r2SCAN+rVV10 run on a free-standing (001) film of 6 cation layers cut from polar orthorhombic (Pca21) Hf0.5Zr0.5O2, polar axis c, Hf and Zr in alternate planes, with 1 × (NH2⁻ added on the positive face and H⁺ added on the negative face) per 26 Å² cell (remark: not checked against measurements; sensitive to the arrangement of H; the k-mesh can miss a band edge) finished: ionization energy (IE) of the surface toward which the polarization points = 5.12 eV, ionisation potential at the negatively polarised face = 6.35 eV, EA of the positively polarized surface = 1.54 eV, EA (negative polar face) = 2.77 eV, theoretical bandgap energy (counting any surface states) = 3.58 eV
r2SCAN+rVV10 run on freestanding (110)-oriented tetragonal HfO2 (P42/nmc) thin film with a thickness of 6 cation layers, H2O adsorbed on both surfaces at 4 per 26 Å² each, indexed to lattice parameters 3.6, 3.6 and 5.2 Å (remark: the same calculation in HSE06 missed its lab check; some molecules are loosely bound and turn easily; sensitive to the arrangement of H; the k-mesh can miss a band edge) finished: E_vac − E_VBM(bulk) averaged over both surfaces = 6.62 eV